rutile SnO2 (space group P42/mnm), (110) surface, 10.2 Å film; revPBE+D3(BJ); theoretical band gap 0.72 eV; vs observed: bulk SnO2 (P42/mnm): band gap = 3.6 eV (bulk)
SnSi2Ge3 (space group P3m1), (11-20) surface, 6.1 Å film, hydrogen-capped; r2SCAN; electron affinity 3.13 eV